DFT results

transition-state theory on r²SCAN+rVV10 run on amorphous SiO2 film surface with an areal OH density of 4.1/nm², reaction Mo(cht)(CO)3 → Mo(cht)(CO)2* + CO (Mo(cht)(CO)3 = tricarbonyl(cycloheptatriene)molybdenum) at a full inhibitor layer of (dimethylamino)trimethylsilane (bound by SiMe3(NMe2) + H* → SiC3H9* + C2H7N; 2.8 per nm²), in-plane cell area 1.45 nm², pressure of the gas 10 Pa (remark: not checked against measurements; a spectator ligand has slipped on or left its metal; from a constrained structure, not a true saddle; one patch of a glass that a learned potential made; the slab has a lower form; with estimated vibrations) finished: log10 of the prefactor of the reaction from the adsorbed state in s⁻¹ (250 °C) = 12.8, log10 of the rate constant of the reaction from the adsorbed state in s⁻¹ (250 °C) = -16.4
r2SCAN run on amorphous In-Ga-Zn oxide (In:Ga:Zn = 1:3:6), Zn atom (neighbours O at 1.95, 1.96, 1.96 and 2.13 Å; nearest metal Ga at 2.88 Å; 3.63 Å from the defect) at an O vacancy (charge +1; the missing O was bonded to 1 In, 2 Ga and 1 Zn; nearest metals Ga at 1.7 Å, Zn at 1.9 Å, In at 2.5 Å, Ga at 2.7 Å and Ga at 3.0 Å) (remark: not checked against measurements; a learned potential made the glass; it may ionize in a larger cell; the isotropic part lacks core polarization; this form is never the stable one in HSE06) finished: isotropic ⁶⁷Zn hyperfine coupling = 34.1 MHz, principal ⁶⁷Zn hyperfine value (smallest in size) = 33.4 MHz, principal ⁶⁷Zn hyperfine value (middle in size) = 33.7 MHz, principal ⁶⁷Zn hyperfine value (largest in size) = 35.3 MHz
r²SCAN+rVV10 run on initially clean rutile TiO2(110) with 5.2 O atoms per nm² each replaced by 2 Br atoms, reaction O(surface) + Br2(g) → 2 Br(surface) + 1/2 O2(g), A = 1.15 nm² per surface cell (remark: not checked against measurements; a rebuilt layer, which a real surface needn't reach; sensitive to the slab's thickness) finished: mean reaction energy (from zero up to this coverage) = 0.97 eV
r²SCAN+rVV10 run on polar orthorhombic (Pca21) HfO2 with Al on 12.5% of the cation sites and compensating vacancies on 3.12% of the O sites, with the dopants filling adjacent cation planes in turn, normal to the polar phase's c axis, stress-free, Hf28Al4O62 cell finished: mean Bader charge of Al = 2.58 e, mean Bader charge of Hf = 2.73 e, mean Bader charge of O = -1.40 e
harmonic transition-state theory on rev-vdW-DF2 run on the reaction Ir(acac)3* + O* → Ir(acac)2* + CH3C(O)2CHC(CH3)O* on Ir(111), acac: acetylacetonate (remark: this method missed its lab check on barriers; the path may rise further; the barrier may be far too high, as the path may not begin at the reactant's lowest pose; only an estimate, as no saddle converged) finished: log10 of the forward rate constant in s⁻¹ (200 °C, per site at unit coverages) = -7.8, log10 of the forward rate constant in s⁻¹ (300 °C, per site at unit coverages) = -4.1, log10 of the forward rate constant in s⁻¹ (400 °C, per site at unit coverages) = -1.6, log10 of the backward rate constant in s⁻¹ (300 °C, per site at unit coverages) = -11.2
rev-vdW-DF2 run on CHCCC adspecies on the Al termination of CuAl2(001) (theta phase) finished: shortest bond from adsorbate C to surface Al = 1.97 Å, longest C-C bond length within the adsorbate = 1.43 Å, C-H bond length within the adsorbate = 1.10 Å
r²SCAN with semicore states run on amorphous indium gallium zinc oxide with an atomic ratio of In:Ga:Zn = 1:1:2, O atom (bonded to 1 In, 1 Ga and 1 Zn at 1.89 to 2.03 Å), quenched sample no. 4, free of defects (remark: such values missed their lab check; a learned potential made the glass) finished: quadrupole coupling C_Q of ¹⁷O = 4.23 MHz
rev-vdW-DF2//r²SCAN+rVV10 run on NiCl2 (10-14), reaction Ni* + 2 Cl* + Hhfac(g) → Ni vacancy + NiCl(hfac)(g) + HCl(g) at a top Ni atom (originally bonded to 5 Cl), A = 1.44 nm² per surface cell (remark: r2SCAN+rVV10 missed its lab check on which materials etch) finished: overall reaction energy per atom removed = 2.64 eV